First-principles data

Q: What does RPBE ΔSCF on r²SCAN+rVV10 geometries give for a C atom (in a molecule with no bond to the surface; bonded to H and 2 C; one of 5 alike) of intact adsorbed benzaldehyde on Ru(0001), with a full layer of H in fcc hollows (coverage 0.99 per nm²) (remark: its lab check passed, but had no case like this; a charge-transfer final state, so the main line may lie higher)?
A: The core-level C 1s binding energy (from the Fermi level, calibrated to one measured line) is 284.00 eV.

Task: estimate the HSE result for a Zr dopant on a Si site next to a C dopant on a Si site in α-quartz silica (charge +1, spin 1/2, about C1 symmetry, nucleus: Si with 4 O at 1.61 to 1.62 Å, 3.91 Å from the atom with the most spin) (remark: the isotropic part lacks core polarization).
Answer: isotropic ²⁹Si hyperfine coupling a 1.08 MHz and axial ²⁹Si hyperfine coupling b (A∥ = a + 2b) -0.25 MHz

Task: estimate the optB88-vdW on rev-vdW-DF2 geometries result for an ordered monolayer of the thiol C12H23F3S (R-SH → RS* + H*, R = 12,12,12-trifluorododecyl, H* on a surface anion) on bare wurtzite ZnO(10-10) (3.98 molecules per nm², 2 per cell) (remark: not checked against measurements).
Answer: reaction energy per molecule (from the uncoated surface and the gas, negative if favourable) -3.28 eV

Q: What does ωB97M-V//ωB97X-D3(BJ) give for the gas-phase dissociative ionization e⁻ + Ge(NH2)(dmamp) → Ge(dmamp)⁺ + NH2 + 2 e⁻ (dmamp: 1-dimethylamino-2-methyl-2-propoxo) (remark: not checked against measurements)?
A: The thermochemical threshold energy at 0 K is 8.64 eV.

Q: What does GGA-PBEsol give for a random distribution of Br on the Al sublattice of aluminum (Fm-3m) (c = 5.8/100 per lattice site) (remark: the lattice partly rebuilt itself on relaxing; a cell changed shape, which a film might not allow)?
A: The density of states at the Fermi level is 0.41 states/(eV atom).

Task: estimate the r²SCAN on HSE06 geometries result for a S dopant on an O site next to a Li dopant on a Ga site in beta-gallium oxide (charge +1, spin 1/2, on the Ga site with 4 O at a mean 1.84 Å and the O site with 3 Ga at a mean 1.91 Å, about C1 symmetry, nucleus: Ga with 5 O at 1.93 to 2.07 Å and 1 S at 2.38 Å, 2.38 Å from the atom with the most spin) (remark: this charge is never the stable one; the sign means little, as η is near 1).
Answer: quadrupole coupling eQVzz/h of ⁶⁹Ga 9.11 MHz

Task: estimate the r²SCAN result for an In atom (with a share of the trapped electrons; neighbours O at 2.10, 2.13, 2.17 and 2.20 Å; nearest metal Ga at 3.12 Å; 1.85 Å from the defect) at an O vacancy (charge 0; the missing O was bonded to 4 In; nearest metals In at 1.8 Å, In at 2.0 Å, In at 2.4 Å, In at 2.6 Å and In at 3.3 Å) in amorphous In-Ga oxide (In:Ga = 3:1) (remark: such values missed their lab check, which had only other elements; a learned potential made the glass; it may ionize in a larger cell; the sign means little, as η is near 1).
Answer: quadrupole coupling C_Q of ¹¹⁵In 242 MHz and field-gradient asymmetry η 0.92

Task: estimate the HSE result for an As dopant on an O site in o-hafnium oxide (Pca21) (Wyckoff 4a site with 3 Hf + 1 O neighbours, mean distance 2.21 Å, chemical potentials set to the elemental phases) (remark: an unsure finite-size correction; not checked against measurements).
Answer: formation energy with Fermi level at valence band top (charge +7) -7.23 eV

Q: What does r²SCAN give for non-polar orthorhombic (Pbcn) HfO2 with Tm on 6.25% of the cation sites and compensating vacancies on 1.56% of the O sites (stress-free, one quasi-random Hf30Tm2O63 cell) (remark: not checked against measurements)?
A: The shortest edge of the pseudocubic cell is 4.936 Å, the middle edge of the pseudocubic cell is 5.234 Å and the longest edge of the pseudocubic cell is 5.721 Å.

Q: What does HSE give for interstitial Zn in zinc-blende SiGe (F-43m) (an ordered alloy, charge +1, spin 1/2, about Td symmetry, nucleus: Si with 4 Ge at 2.40 Å, 4.63 Å from the atom with the most spin, mean of 12 alike) (remark: the isotropic part lacks core polarization)?
A: The principal ²⁹Si hyperfine value (smallest in size) is -3.52 MHz, the principal ²⁹Si hyperfine value (middle in size) is -3.66 MHz and the principal ²⁹Si hyperfine value (largest in size) is -7.14 MHz.

Q: What does LAK on r²SCAN geometries give for wz-CdSe (P6_3mc) with In substituting on 6.25% of the Cd sites, 1.1×10²¹ cm⁻³ (non-SOC calculation, ordered array of charge-neutral dopants, undoped r2SCAN+rVV10 cell parameters) (remark: the same calculation in HSE06 missed its lab check)?
A: The rise of the absorption edge (undoped host with as many electrons in rigid bands) is 1.501 eV, the optical effective mass (undoped host with as many electrons in rigid bands) is 0.471 m_e and the unscreened plasma energy (undoped host with as many electrons in rigid bands) is 1.79 eV.

Task: estimate the r²SCAN+rVV10//rev-vdW-DF2 result for the reaction AlCl3* → AlCl2* + Cl* on Al-terminated RuAl(100) precovered with 1.9 dmbd per nm² (1.61 nm² cell, dmbd: 2,3-dimethylbutadiene) (remark: the same calculation in rev-vdW-DF2 missed its lab check on clean surfaces' barriers; the saddle has no imaginary mode on a rigid slab; the layer rearranges into a higher form than its reference, and a lower one may exist).
Answer: activation barrier from the adsorbed reactant 1.16 eV and energy of the transition state relative to the gas-phase reactant -1.47 eV